We ran r2SCAN meta-GGA on Ba2PtB10 in #55 and found that its magnetic moment per atom is 0.0 μB/atom.
When Sc2InN in #194 is calculated with r2SCAN meta-GGA, the magnetic moment per atom is 0.0 μB/atom.
We ran r2SCAN meta-GGA on perovskite MnTiO3 and found that its magnetic moment per atom is 0.0 μB/atom.
When LaPdCuGa2 in #129 is calculated with r2SCAN meta-GGA, the magnetic moment per atom is 0.0 μB/atom.
We ran r2SCAN meta-GGA on Co6Al5Si in Cmmm and found that its magnetic moment per atom is 0.0 μB/atom.
When TaVO5 in #62 is calculated with r2SCAN meta-GGA, the magnetic moment per atom is 0.0 μB/atom.
We ran r2SCAN+U on Cu5FeO8 in #216 and found that its magnetic moment per atom is 0.2 μB/atom.
When Li4Ni3Sn5O16 in #1 is calculated with r2SCAN+U (remark: the magnetic order is undecided), the magnetic moment per atom is 0.1 μB/atom.
We ran r2SCAN+U+rVV10 on VMoO5 in P4/n and found that its magnetic moment per atom is 0.0 μB/atom.
We ran r2SCAN meta-GGA on Mo2Ni3Ge in #166 and found that its magnetic moment per atom is 0.2 μB/atom.
We ran r2SCAN meta-GGA on Pb2O3 in #14 and found that its magnetic moment per atom is 0.0 μB/atom.
When Cs2O in #166 is calculated with HSE06 hybrid DFT, the magnetic moment per atom is 0.0 μB/atom.
When YIn3S6 in #146 is calculated with r2SCAN meta-GGA, the magnetic moment per atom is 0.0 μB/atom.
We ran r2SCAN meta-GGA on TiSn2 in #70 and found that its magnetic moment per atom is 0.0 μB/atom.
When VCo2Ni in R-3m is calculated with r2SCAN meta-GGA, the magnetic moment per atom is 0.3 μB/atom.
We ran r2SCAN meta-GGA on Pd2Se in #62 and found that its magnetic moment per atom is 0.0 μB/atom.
We ran r2SCAN meta-GGA on Ta3W13 in #38 and found that its magnetic moment per atom is 0.0 μB/atom.
When Sr2NiCu in #194 is calculated with r2SCAN+rVV10, the magnetic moment per atom is 0.0 μB/atom.
When Ba3Bi2O6 in I4/mmm is calculated with r2SCAN+rVV10, the magnetic moment per atom is 0.0 μB/atom.
When YFe2Si2 in #139 is calculated with r2SCAN meta-GGA, the magnetic moment per atom is 1.0 μB/atom.
We ran r2SCAN meta-GGA on antiperovskite Li3SeF and found that its magnetic moment per atom is 0.0 μB/atom.
When PbVF6 in #2 is calculated with r2SCAN meta-GGA (remark: the magnetic order is undecided), the magnetic moment per atom is 0.1 μB/atom.
We ran r2SCAN meta-GGA on Al3BC in #194 and found that its magnetic moment per atom is 0.0 μB/atom.
When UNi2Ge2 in #139 is calculated with r2SCAN meta-GGA, the magnetic moment per atom is 0.0 μB/atom.
When HfIrZn in #63 is calculated with r2SCAN meta-GGA, the magnetic moment per atom is 0.0 μB/atom.
When Y2RhGa3 in #8 is calculated with r2SCAN meta-GGA, the magnetic moment per atom is 0.0 μB/atom.
We ran r2SCAN meta-GGA on LaAgNb2O7 in #119 and found that its magnetic moment per atom is 0.0 μB/atom.
We ran r2SCAN meta-GGA on Co4Ga3Ge in #146 and found that its magnetic moment per atom is 0.4 μB/atom.
We ran optB86b-vdW on GaPSe2S2 in P222 and found that its magnetic moment per atom is 0.0 μB/atom.
When ScPd2B in P6222 is calculated with r2SCAN meta-GGA, the magnetic moment per atom is 0.0 μB/atom.
We ran r2SCAN meta-GGA on Zr3Se4 in #65 and found that its magnetic moment per atom is 0.0 μB/atom.
We ran r2SCAN meta-GGA on Fe2Ni5Al in #139 and found that its magnetic moment per atom is 1.0 μB/atom.